| compound | space group | theory | shear modulus [GPa] | Young's modulus [GPa] |
|---|---|---|---|---|
| Hf2CoIn | C2/m, monoclinic | r²SCAN | 49 | 129 |
| AlTeI | P21/c | r²SCAN | 7 | 18 |
| BaRu2O6 | P-31m | r²SCAN | 38 | 100 |
| ScPS4 | P-1 | r2SCAN+rVV10 | 15 | 37 |
| Rb2B12H12 | Fm-3 | r²SCAN | 6 | 16 |
| V6GeP | Pm-3, cubic | r²SCAN | 108 | 277 |
| Na2NiSe2 | Cmc21, orthorhombic | r²SCAN | 17 | 44 |
| MgHg2CdTe4 | I-42m, tetragonal | r2SCAN+rVV10 | 13 | 35.7 |
| Na2Sn2O3 | I213, cubic | r2SCAN+rVV10 | 29 | 69 |
| Zr2N2S | P-3m1, trigonal | r²SCAN | 85 | 218 |
| CeY4S7 | Cm, monoclinic | r²SCAN | 36.2 | 94 |
| CuVAs2S6 | P1, triclinic | r2SCAN+rVV10 | 28 | 69 |
| Ca5Y3Mn3Ti5O24 | P1, triclinic | r²SCAN | 89 | 228 |
| Lu6Ni2Ga | Immm, orthorhombic | r²SCAN | 35 | 89 |
| L12 Fe3Ge | - | r²SCAN | 74 | 194 |
| ZnMnTi2O6 | R3, rhombohedral | r2SCAN+U | 65 | 175 |